First-principles data

According to hybrid DFT (HSE06), Mg6SeTe5 [C2/m] (-1.2% uniaxial strain parallel to [010]) has a calculated Eg of 1.1 eV.

At the HSE03 level, Li3MgPd18W2 [I4mm] shows a calculated Eg of 0.0 eV.

At the AM05 level, Ca2CN2H2 [P-3m1] shows a calculated Eg of 2.7 eV.

According to MN15-L, Hg2C [Fm-3m] has a calculated Eg of 0.0 eV.

According to DFT-LDA, GaIn3N3Sb [P3m1] has a calculated Eg of 0.0 eV.

According to hybrid DFT (HSE06), BiOSe [I4/mmm] has a calculated Eg of 1.1 eV.

At the DD-r²SCANH level, RbAsH4 [C2] shows a calculated Eg of 3.8 eV.

According to hybrid DFT (HSE06), AlGa4In2P7 [R3m] has a calculated Eg of 2.1 eV.